Computed values

Task: estimate the rev-vdW-DF2 result for AlCl3F/Al-terminated Al3Ta(110) with an F precoverage of 8.6 nm⁻² (cell cross-section 1.4 nm^2) (remark: the surface itself rearranges; an adsorbed state may be short-lived).
Answer: net QTAIM charge on the adsorbate -0.88 e, ΔWF on adsorption 0.32 eV and wavenumber of the stiffest harmonic adsorbate mode 598 cm-1

Q: What does r²SCAN+rVV10 give for the reaction Si2H6(g) + H* → SiH3* + SiH4(g) (exchange with a surface group; the molecule's Si atom gives one of its own H atoms to the leaving group, and takes the surface's) at a surface Sn atom next to Ge on H-terminated Ge(001)-(2×1) (periodic surface cell, 2.56 nm²)?
A: The zero-point vibrational contribution to the activation energy out of the adsorbed precursor state is -0.05 eV, the zero-point vibrational contribution to the energy of the activated complex, relative to the separated reactants is -0.01 eV, the change in zero-point energy on adsorption, before reaction is 0.04 eV and the change in the reaction energy on including ZPE, for separated reactants going to separated products is 0.01 eV.

Q: What does r²SCAN+rVV10 give for the reaction Ge-Se + HF → Ge-F + H-Se of one molecule with one Ge-Se bond in non-crystalline GeSe (at a typical Ge–Se–Ge linkage of 98°, breaking bond 2.4 Å, target Ge bonded to 4 Se, leaving Se to 2 Ge) (remark: a learned potential made the glass; the highest of 2 saddles)?
A: The calculated electronic gap of the cell at k = 0 in the transition state (TS) is 0.80 eV.

Q: What does r2SCAN meta-GGA give for a titanium atom occupying a hafnium lattice site complexed with an indium atom occupying a hafnium lattice site in baddeleyite-type hafnium(IV) oxide (lowest-energy configuration for each charge state) (remark: the pair may not be bound; the supercell may bias an open shell's anisotropy; not checked against measurements)?
A: The P_min (q = -3, EF at VBM), lowest principal value of the elastic dipole tensor Pij (P > 0 for expansion) is 4.3 eV, the median eigenvalue of Pij for q = -3 and EF = Ev (positive = lattice expansion) is 6.4 eV and the highest elastic dipole principal value for the defect with charge -3, Fermi level at the top of the valence band (expansion positive) is 18.6 eV.

Task: estimate the HSE06 on r²SCAN geometries result for a Zn atom (bonded to 4 O at 1.91 to 2.15 Å) in amorphous In-Ga-Zn oxide (In:Ga:Zn = 5:1:6) (defect-free, quenched sample 6) (remark: such values missed their lab check; a learned potential made the glass).
Answer: ⁶⁷Zn quadrupole coupling constant (C_Q) 27.1 MHz

Task: estimate the r²SCAN on r²SCAN+rVV10 geometries result for a C atom (in C4H13AlN; bonded to 3 H and N; one of 2 alike) of the adsorbed product of the step O-H* + AlH3(NEtMe2) → O-AlH2(NEtMe2)* + H2 on hydroxylated α-Al2O3(0001), with 15.3 bridging OH per nm² (coverage 0.73 per nm²) (remark: the product may have lower forms).
Answer: ground-state q_Bader(C) 0.30 e, net Bader charge of the core-ionized carbon atom, core-hole charge included -0.80 e, change in adsorbate Bader electron population from the ground state to the core-hole state (overestimates electron transfer) 0.08 and range of initial-state C 1s core-level shifts among like atoms (max − min) 0.11 eV

Task: estimate the r²SCAN+rVV10 result for the band of the bend of OH bonded to Ga (mixed with the rock of CH3 bonded to Si; one mode per cell) at the reacting site after the step O-H* + SiMe3(NMe2) → O-SiMe3* + HNMe2 on OH-terminated amorphous InGaZnO4 (6.9 OH nm⁻²) (supercell cross-section 1.2 nm²) (remark: not checked against measurements; one small patch, and a learned potential made the glass; the product may have lower forms).
Answer: infrared band strength per cell for out-of-plane polarisation 1.1 km/mol

Q: What does PBEsol on r²SCAN+rVV10 geometries give for perovskite SrHfO3 with 2 Nd substituting for Sr and 1 Sr vacancy per 8 formula units (most stable of the arrangements considered, mechanically free, symmetry Pm, pseudocubic a, b, c from shortest to longest) (remark: not checked against measurements)?
A: The average neodymium Born charge along a is 4.10 e, the bb component of the Born effective charge tensor averaged over Nd sites is 3.66 e, the average c-axis Born charge of neodymium is 3.79 e, the average strontium Born charge along a is 2.46 e, the bb component of the Born effective charge tensor averaged over Sr sites is 2.49 e and the average c-axis Born charge of strontium is 2.58 e.

Q: What does HISS give for a Ga dangling bond (two Sb and one O neighbours) near the interface of Al2O3 on Ga-terminated GaSb(001) (0.2 Å into the GaSb from interface 1, the upper cation-terminated (001) face of GaSb against Al2O3, total charge 0, reaction: Ga• + HF → Ga-F + H) (remark: one path at one site in one model; an end point may not be fully relaxed; not checked against measurements)?
A: The reaction energy for infinitely separated reactants and products is 0.56 eV.

Q: What does r²SCAN molecular dynamics give for the recoil ejection of SiHCl2 from the surface of H-terminated Si(110) (one H per surface Si) after addition of 4.8 HCl per nm² (T = 0 K, supercell area 1.25 nm², outward normal recoil of the whole SiHCl2 species, with its Si atom 1.91 Å deeper than the topmost atom and 1 Si–Si bond to the surface) (remark: not checked against measurements; may be off, as the trajectory didn't conserve energy well)?
A: The estimated residual outward kinetic energy of SiHCl2 after escape, for a recoil energy of 4.862 eV is 0.19 eV.

Task: estimate the PBEsol on HSE06 geometries result for Ga on Zr's site in monoclinic ZrO2 (P21/c) (charge +1, spin 1, about C1 symmetry, nucleus: O with 1 Ga at 1.89 Å and 2 Zr at 2.14 to 2.15 Å, 2.62 Å from the atom with the most spin) (remark: a lower, rearranged state exists).
Answer: ¹⁷O hyperfine coupling (Axx + Ayy + Azz)/3 -5.28 MHz, ¹⁷O anisotropic HFCC A_aniso (A∥ = A_iso + 2A_aniso) 5.89 MHz, ¹⁷O CQ -2.52 MHz and atomic spin population (Voronoi partitioning) 0.146 electrons

Q: What does r2SCAN meta-GGA give for the oxygen self-interstitial complexed with a zirconium atom occupying an yttrium lattice site in cubic yttrium sesquioxide (Ia-3, #206) (charge -1, C1 symmetry, local vibrational mode: the highest of 3, mainly a stretch of Zr-O) (remark: its lab check passed, but had no case like this)?
A: The harmonic wavenumber shift Δν on substituting ¹⁸O for ¹⁶O at the defect's oxygen site is -12.2 cm-1.

Task: estimate the harmonic transition-state theory on optB88-vdW//rev-vdW-DF2 result for the reaction HCHO* → HCO* + H* on Mo(110) precovered with 2.3 (Cp) per nm² (1.75 nm² cell) (remark: the same calculation in rev-vdW-DF2 missed its lab check on clean surfaces' barriers).
Answer: base-10 logarithm of the forward reaction rate constant in s⁻¹ at 200 °C 10.2, base-10 logarithm of the forward reaction rate constant in s⁻¹ at 300 °C 10.7, base-10 logarithm of the forward reaction rate constant in s⁻¹ at 400 °C 11.1 and log10 of the reverse reaction rate per site in s⁻¹ at unit coverages and 300 °C 6.6

Task: estimate the DD-r²SCAN result for a vacancy on the titanium sublattice in rutile (titanium(IV) oxide) (N↑ − N↓ equivalent to 2 μB at q = 0 and 1 μB at q = -1) (remark: one charge is never the lowest (negative U); one vibration describes it poorly; depends on the cell's size; from an extrapolated curve; such values missed their lab check).
Answer: Huang-Rhys parameter for charge state 0, from the relaxed geometry of charge state -1 70

Task: estimate the DFT (PBEsol) result for a single Ti adatom at a B step (with a triangular microfacet) of Rh(111).
Answer: nearest-neighbour distance to Rh at the foot of the step 2.38 angstrom, Bader charge at the foot of the step 1.25 e and magnitude of the Hirshfeld spin moment at the step's foot 0.00 μB

Q: What does HSE06 hybrid DFT give for sulfur interstitial migration in rutile tin(IV) oxide (path: the lowest for long-range travel along one line, charge +2) (remark: a rival form or path lies close; not checked against measurements)?
A: The lowest eigenvalue of the saddle-point elastic dipole tensor relative to the orientation-averaged ground state (positive for lattice expansion) is -16.2 eV, the middle eigenvalue of ΔP = P_saddle − ⟨P_ground state⟩, with ⟨ ⟩ the average over orientations (positive for lattice expansion) is -6.3 eV and the maximum eigenvalue of the elastic dipole difference P_saddle − ⟨Pgs⟩, with ⟨ ⟩ the average over orientations (positive = expansive) is 3.8 eV.

Task: estimate the optB88-vdW//rev-vdW-DF2 result for Ru(C2H4)F4 adsorbed on Al/Ru-terminated RuAl(110) (remark: the same calculation in rev-vdW-DF2 missed its lab check; some starts fell apart, so it may be short-lived).
Answer: formation energy taking Ru(s), CH4(g), HF(g) and H2(g) as the reference states -0.28 eV

Task: estimate the r²SCAN+rVV10 result for Y-doped wurtzite Al0.67Sc0.33N with Y on 16.7% of cation sites ((0001) film, +3% biaxial strain, Al24Sc16Y8N48 SQS cell, homogeneous polarization switching via the h-BN-like structure).
Answer: Ps = ΔP/2 along the c axis 64.0 μC/cm², average anion displacement relative to the cations 0.633 angstrom and Z* of an anion averaged over its travel -3.21 e

Task: estimate the DD-PBE0 on HSE06 geometries result for a rhodium interstitial in beta-trisilicon tetranitride (charge +2, spin 1/2, about Ci symmetry, nucleus: Si with 4 N at 1.70 to 1.78 Å, 2.81 Å from the atom with the most spin, mean of 2 alike).
Answer: atomic spin population (Voronoi partitioning) 0.000 electrons

Q: What does rev-vdW-DF2 give for the reaction Ir(CH2CHCHCH2)(Cp)* + H* → Ir(CH2CHCHCH2)* + CpH* on Ir(211) precovered with 5.5 H per nm² (1.82 nm² cell) (remark: this method missed its lab check on clean surfaces' barriers; the barrier may be far too high, as the path may not begin at the reactant's lowest pose; the barrier may be too low, as DFT didn't follow the whole path; a lower path may have been missed; DFT didn't follow the whole path; the saddle is mainly another motion than the bond's breaking)?
A: The activation energy relative to the separately adsorbed reactants is 2.26 eV.

Task: estimate the PBE0-D3(BJ)//ωB97X-D3(BJ) result for the gas-phase ligand exchange MoCp2Cl2 + AlCl3 → MoCpCl3 + AlCpCl2 (remark: not checked against measurements).
Answer: enthalpy change of the reaction at 298 K 88.1 kJ/mol

Task: estimate the r2SCAN meta-GGA result for a Zn atom (bonded to 4 O; 2.59 Å from the defect) at interstitial H (charge -1; as a hydroxyl; nearest metals Ga at 2.3 Å, Zn at 2.6 Å, In at 2.7 Å, Ga at 2.7 Å and Ga at 3.0 Å) in amorphous In-Ga-Zn-O (In:Ga:Zn = 3:2:1) (remark: not checked against measurements; a learned potential made the glass; it may ionize in a larger cell; metals trap two of the electrons, and in HSE06 such forms are almost never as stable as charge +1; without the cell's charged background, about 0.2 eV higher per unit of positive charge; with the core hole its sign may differ).
Answer: initial-state zinc 1s core-electron binding energy minus its mean value in the film without defects 0.26 eV and ΔEB(Zn 1s, initial state) with respect to the same site in the defect-free cell -0.05 eV

Task: estimate the r2SCAN meta-GGA result for Br impurity at the Σ5 (310)[001] symmetric tilt grain boundary in face-centered cubic Cu (one segregated atom for every 0.81 nm² of boundary) (remark: only its sign was checked against measurements).
Answer: Rice-Wang change in work of separation per solute atom, solute at its most stable site on either fracture surface (negative if embrittling) -3.37 eV and change in work of separation per unit area (solute at its most stable site on either fracture surface) -0.67 J/m2

Q: What does HSE06 hybrid DFT give for a lithium interstitial complexed with a nitrogen atom occupying an oxygen lattice site in beta-gallium sesquioxide (C2/m, #12) (charge +1, spin 1/2, on the O site with 3 Ga at a mean 1.87 Å, about C1 symmetry, nucleus: Li with 4 O at 1.74 to 2.22 Å and 2 Ga at 2.30 to 2.36 Å, part of the defect, 4.63 Å from the atom with the most spin)?
A: The ⁷Li A-tensor eigenvalue with the smallest absolute value is -0.08 MHz, the intermediate-magnitude principal value of the ⁷Li hyperfine tensor is -0.12 MHz and the ⁷Li principal hyperfine coupling constant of largest magnitude is 0.87 MHz.

Task: estimate the CCSD(T)//ωB97X-D3(BJ) result for the gas-phase oxidative addition IrH(CO)3 + CH3OH → IrH2(CH3O)(CO)3 (remark: the same calculation in ωB97M-V missed its lab check on transition metals' reaction enthalpies).
Answer: enthalpy change of the reaction at 298 K -2.0 kJ/mol

Task: estimate the HSE06 ΔSCF on r²SCAN+rVV10 geometries result for an O atom (in CHO2Ru; bonded to C and Ru; accepting an H bond from O; one of 2 alike) of the adsorbed product of the step O-Ru(C5H5)* + HCOOH → O-Ru(O2CH)* + CpH (earlier: RuCp2 binds at O-H and loses Cp as CpH) on α-cristobalite SiO2(101) surface with 4.9 single silanol groups per nm² (adsorbate coverage of 0.61 per nm²) (remark: not checked against measurements; the product may have lower forms).
Answer: O 1s BE shift (reference: O attached to C in HCOOH vapor) -0.49 eV

Q: What does HSE06 hybrid DFT give for a cadmium atom occupying a beryllium lattice site in wurtzite beryllium monoxide (P63mc, #186)?
A: The most positive stable charge state is 1 e and the minimum stable charge q_min is -2 e.

Q: What does r²SCAN+rVV10 give for an antiparallel bilayer of CdI2-type ZnI2 with its upper layer shifted 1/6 of the cell's long diagonal from AbC CbA stacking (sites lettered from the bottom, anions in capitals, AbC AcB is at 1/3) (remark: not checked against measurements)?
A: The energy referenced to the AbC AcB stacking order is 40.82 meV per unit cell, the van der Waals gap (distance between facing atomic planes) is 3.925 angstrom and the ΔV (top vacuum − bottom vacuum) is 1.7 mV.

Task: estimate the RPBE on r²SCAN geometries result for a rhodium atom occupying a carbon lattice site in trigonal ditantalum carbide (P-3m1, #164) (element-rich limits at μi = μi(pure element) or where a vacancy formation energy reaches zero, other compounds neglected) (remark: not checked against measurements).
Answer: dissolution energy of Rh from bulk Rh (Ta-rich) 4.09 eV and dissolution energy of Rh from bulk Rh (C-rich) 6.08 eV

Task: estimate the DD-RSH-CAM result for an yttrium atom occupying a hafnium lattice site in ordered Hf0.5Zr0.5O2 (Cmmm, #65) (remark: a lower state may be missing; the carriers may be the host's own; a charge may not be stable; this method missed its lab check).
Answer: (+1/0) level relative to the valence band maximum 1.02 eV

Task: estimate the HSE06 hybrid DFT result for a sulfur atom occupying an oxygen lattice site in zinc monoxide (charge +1, spin 1/2, about C1 symmetry, nucleus: O with 4 Zn at 1.96 to 1.98 Å, 3.24 Å from the atom with the most spin) (remark: this charge is never the stable one; not fully relaxed; probably depends on the cell's size; sensitive to the k-mesh).
Answer: ¹⁷O CQ -1.03 MHz, quadrupole asymmetry parameter 0.58, atomic spin population (Voronoi partitioning) 0.031 electrons, Ns↑ − Ns↓ in the atom's PAW sphere 0.001 electrons and p contribution to the site's PAW-sphere spin magnetisation 0.029 electrons

Task: estimate the optB88-vdW//rev-vdW-DF2 result for *CH3CH2OH + *F → *CH3CH2O + *HF on Pt(111) (remark: not checked against measurements).
Answer: ΔrE for separately adsorbed species 0.01 eV